Simulation summary

We ran HSE06 (partly with r2SCAN force constants) + T-matrix and Boltzmann transport on interstitial N in 4H-SiC in P63mc (4H polytype, neutral, 1 unpaired electron, 1e20 defects/cm³, averaged over directions) (remark: the same calculation in r2SCAN missed its lab check; leaves out scattering by the defect's spin or reorientation; from a small supercell, whose images affect the defect strongly) and found that its κ_L at 200 K is 424 W/(m·K), its κ_L at 400 K is 173 W/(m·K) and its κ_L at 600 K is 115 W/(m·K).